Simulation summary

SnSe2, sheet, +6% biaxial strain in its plane / DFT-PBEsol / VBM depth below vacuum 6.4 eV
ordered In0.75Ga0.25Se0.75S0.25, two-dimensional crystal, -1.5% in-plane biaxial strain / DFT-PBEsol / VBM depth below vacuum 6.0 eV
ordered Sb2Se1.5Te1.5, two-dimensional crystal / LAK (remark: doubtful) / VBM depth below vacuum 4.9 eV
gallium monotelluride (GaTe), two-dimensional crystal / DFT (r2SCAN) / VBM depth below vacuum 5.5 eV
thallium gallium ditelluride (TlGaTe2), two-dimensional crystal, uniaxially strained in-plane by +0.75%, normal to a shortest lattice vector / DFT-PBEsol (remark: doubtful) / VBM depth below vacuum 4.7 eV
MoSTe, two-dimensional crystal, +3% in-plane biaxial strain / HSE06@PBE (remark: doubtful) / VBM depth below vacuum 4.5 eV
Mo2SSe3, sheet, +3% uniaxial strain along a shortest lattice vector, other dimensions held / DFT-PBEsol (remark: doubtful) / VBM depth below vacuum 5.4 eV
moly disulfide (MoS2), two-dimensional crystal, +0.5% in-plane biaxial strain / DFT-PBEsol / VBM depth below vacuum 6.0 eV